formula & case & method & remark & log10 of the prefactor of the reaction from the adsorbed state in s⁻¹ (250 °C) & log10 of the rate constant of the reaction from the adsorbed state in s⁻¹ (250 °C) \\
\hline
amorphous SiO2 with 4.1 OH/nm² & reaction O-[C3H9Si]* + Ru(EtCp)(dmpd) → O-Ru(EtCp)* + [C3H9Si]dmpd (Ru(EtCp)(dmpd) = (2,4-dimethylpentadienyl)(ethylcyclopentadienyl)ruthenium) at a full inhibitor layer of (dimethylamino)trimethylsilane (bound by SiMe3(NMe2) + H* → SiC3H9* + C2H7N; 2.8 per nm²), less one molecule per cell,, 1.45 nm² cell, gas at 10 Pa & transition-state theory on r2SCAN+rVV10 & not checked against measurements; a higher saddle may lie on the way; from a constrained structure, not a true saddle; one patch of a glass that a learned potential made; the slab has a lower form; with estimated vibrations & 12.9 & -13.5 \\
hydroxyl-covered hexagonal La2O3(0001) (OH coverage 10.0 nm⁻²) & reaction Ru(tmm)(CO)3 → Ru(tmm)(CO)2* + CO (Ru(tmm)(CO)3 = tricarbonyl(trimethylenemethane)ruthenium) at a full inhibitor layer of aniline (bound by aniline + OH* → C6H6N* + H2O; 3.3 per nm²), 1.20 nm² cell, gas at 10 Pa & transition-state theory on r2SCAN+rVV10 & not checked against measurements; from a constrained structure, not a true saddle; the slab has a lower form; the surface has many forms, and lower ones may exist; with estimated vibrations & 12.3 & -24.3 \\
clean (100) surface of TiN & reaction Mo(CO)6 → Mo(CO)5* + CO* at a full inhibitor layer of methanethiol (bound by MeSH → CH3S* + ½ H2; 6.2 per nm²), 1.78 nm² cell, gas at 10 Pa & transition-state theory on r2SCAN+rVV10 & not checked against measurements; from a constrained structure, not a true saddle; with estimated vibrations & 10.6 & -19.1 \\
bare tungsten(110) & reaction [C4H9S]* + Hf(NMe2)4 → NMe2* + [C4H9S]Hf(NMe2)3 (Hf(NMe2)4 = tetrakis(dimethylamido)hafnium) at a full inhibitor layer of butanethiol (bound by BuSH → C4H9S* + ½ H2; 6.1 per nm²), 1.48 nm² cell, gas at 10 Pa & transition-state theory on r2SCAN+rVV10 & not checked against measurements; an inhibitor lifts off the surface, over an unknown barrier; from a constrained structure, not a true saddle; with estimated vibrations & 8.5 & -70.7 \\